First-principles data

Crystal  Case  Theory  Remark  log₁₀ of the minimum-barrier hop rate (per s) of the spare O²⁻ ion, charge -2, at 100 °C  log₁₀ of the minimum-barrier hop rate (per s) of the spare O²⁻ ion, charge -2, at 250 °C  log₁₀ of the minimum-barrier hop rate (per s) of the spare O²⁻ ion, charge -2, at 400 °C
interstitial O in amorphous In-Zn-O with an In/Zn atomic ratio of 1/2  site average  HSE06 + transition-state theory with r2SCAN prefactors  a learned potential made the glass; not checked against measurements; it may sooner change its charge at some sites; a lower hop is often missed  2.4  5.5  7.2